Calculated properties

C dangling bond back-bonded to three C atoms near the SiO2/diamond(111) interface, 0.7 Å into the diamond from interface 1, total charge 0, reaction: C• + HF → C-F + H by HISS + transition-state theory with a kT/h prefactor (remark: one path at one site in one model; not checked against measurements) → log10(k_f/s⁻¹) with zero-point energy correction at 125 °C -27.4, log10(k_f/s⁻¹) with zero-point energy correction at 400 °C -10.7, log10 of the reverse-reaction rate per second with zero-point vibrational energy correction, 125 °C -3.2, log10 of the reverse-reaction rate per second with zero-point vibrational energy correction, 400 °C 3.6
gaseous Al(OH)(Me-amd)2, name: bis(N,N'-dimethylacetamidinato)(hydroxo)aluminium by ωB97M-V//ωB97X-D3(BJ) → E(cation, optimized) − E(cation, neutral geometry) -0.42 eV
pristine Ru(10-10) after an uptake of 8.7 O atoms nm⁻², recoil ejection of O from the surface, outermost O atom with 3 O-Ru bonds to the surface, recoil along the outward surface normal, 0.92 nm² cell, 0 K by r²SCAN (remark: this method missed its lab check on differences between elements' cohesive energies) → unrelaxed binding energy of O (cost of removal as a neutral atom, all atoms fixed) 5.38 eV
bilayer of ZrSSe (S-Zr-Se from the bottom) on GaSe with its upper layer shifted 1/6 of the cell's long diagonal from AbbA AcB stacking, sites lettered bottom to top, anions in capitals, strained to a common lattice, AbbA BaC at 1/3 by r2SCAN+rVV10 (remark: not checked against measurements) → energy difference from the AbbA BaC stacking order 35.99 meV per unit cell, van der Waals gap (distance between facing atomic planes) 3.502 angstrom, ΔV (top vacuum − bottom vacuum) -161.7 mV
third transition state in the aqueous cleavage of the Si-O bond of Si(OH)F2-OSi(OH)3 (a cluster model of SiO2) by two HF, 3 further explicit waters, etchant at 1 mol/L, its parts already together, associative path; at this point: Si-F forms and H transfer by ωB97M-V/SMD//B3LYP-D4 → Wiberg bond order between the central Si and the leaving O 0.64, IAO partial charge of the central Si 2.01 e, intrinsic atomic orbital (IAO) charge of the departing oxygen -1.03 e, bond order (Wiberg) of the nascent Si–F bond 0.11
cubic Ir [#225], (13 11 -1) free surface, unreconstructed (110) vicinal by LDA on rescaled PBEsol geometries (remark: not checked against measurements) → γ_surf 3.54 J/m^2
rearranged form of bare β-Ga2O3(010), then modified (O replaced by 2 Cl: 0.7 per nm²), recoil ejection of GaCl from the surface, kick along the outward normal to the group GaCl as a whole with ligands that it shared with its neighbours, which has 3 Ga-O and 1 Cl-Ga bonds to the surface and whose Ga lies 0.93 Å below the highest atom, 1.37 nm² cell at 0 K, one trajectory after a recoil of 10.31 eV, the departing fragment being the kicked atoms with any ligands that hung on them, less any that have broken away by r2SCAN molecular dynamics → spin moment integrated in the departing fragment's atomic spheres at 13.49 fs 0.00 μB, spin moment integrated in the departing fragment's atomic spheres at 26.52 fs 0.00 μB, spin moment integrated in the departing fragment's atomic spheres at 42.05 fs 0.00 μB, spin moment integrated in the departing fragment's atomic spheres at 62.44 fs 0.00 μB, spin moment integrated in the departing fragment's atomic spheres at 85.98 fs 0.00 μB, spin moment integrated in the departing fragment's atomic spheres at 112.21 fs 0.00 μB
amorphous InGaZnO4, Zn atom (bonded to 4 O; 3.81 Å from the defect) at an O vacancy holding one H (charge -1; as H on metal; the missing O was bonded to 2 In and 2 Zn; nearest metals Zn at 1.8 Å, Zn at 2.0 Å, In at 2.1 Å, In at 2.6 Å and Zn at 3.8 Å) by HSE06 on r2SCAN geometries (remark: such values missed their lab check; a learned potential made the glass; it may ionize in a larger cell; metals trap two of the electrons, and in HSE06 such forms are almost never as stable as charge +1) → C_Q(⁶⁷Zn) 31.5 MHz
diamond cubic Si [#227], Te_{Si}–Al_{Si} pair, charge 0, spin 1/2, about C3v symmetry, nucleus: Si with 4 Si at 2.35 to 2.36 Å, 5.76 Å from the atom with the most spin, mean of 6 alike by DD-PBE0 on HSE06 geometries (remark: the cell is far too small for this state; the isotropic part lacks core polarization) → ²⁹Si isotropic hyperfine coupling constant -21.0 MHz, anisotropic HF interaction constant b for ²⁹Si (defined by A∥ = a + 2b) -0.34 MHz
a-SiO2 terminated by OH at an areal density of 4.1 nm⁻², band of the bend of OH bonded to Hf and Si (the lower in wavenumber of 2 such; one mode per cell) at the reacting site before the step (O)2HfCl2* + H2O → (O)2HfCl(OH)* + HCl (earlier: HfCl4 binds at O-H and loses Cl as HCl, then the grafted group loses Cl as HCl to another O-H), 1.5 nm² per periodic cell by GGA-PBEsol (remark: not checked against measurements; one small patch, and a learned potential made the glass; less sure, as it couples to atoms that were held; rough, from few k-points) → IR intensity per cell summed over both in-plane directions 39 km/mol
bare Mo(110), ordered monolayer of the carboxylic acid C7H5F9O2 (R-COOH → RCOO* + ½ H2, R = 1H,1H,2H,2H-perfluorohexyl), 2.86 molecules per nm², 1 per cell by rev-vdW-DF2 (remark: not checked against measurements) → bare-substrate work function 4.83 eV
amorphous In-Ga-Zn oxide (In:Ga:Zn = 1:1:4), Zn atom (bonded to 4 O at 1.88 to 1.99 Å), defect-free, quenched sample 6 by LAK on r2SCAN geometries (remark: such values missed their lab check; a learned potential made the glass) → C_Q(⁶⁷Zn) -16.8 MHz
wurtzite AlN, O_{N} defect, total magnetic moment 1 μB for q = 0 and 0 μB for q = -1 by r²SCAN (remark: one charge is never the lowest (negative U); such values missed their lab check) → E_rel (q = 0, from the q = -1 geometry) 1.53 eV
cubic CoSi [#198], B20 prototype by r²SCAN → a 4.380 angstrom; vs expt.: a = 4.447 Å (FeSi type (B20), X-ray diffraction)
CH3C(CH2)OH adsorbed on Al/Cu-terminated η2-CuAl(001) (axes b < c < a) by detailed balance with unit sticking on RPBE//rev-vdW-DF2 (remark: the same calculation in rev-vdW-DF2 missed its lab check on binding energies) → lg(k_des/s⁻¹) at T = 200 °C 10.4, lg(k_des/s⁻¹) at T = 300 °C 11.7, lg(k_des/s⁻¹) at T = 400 °C 12.7
CH2CCHC adsorbed on the Rh (100) facet by r2SCAN+rVV10//rev-vdW-DF2 (remark: the same calculation in rev-vdW-DF2 missed its lab check) → ΔE_form (ref. CH4(g) and H2(g)) 3.95 eV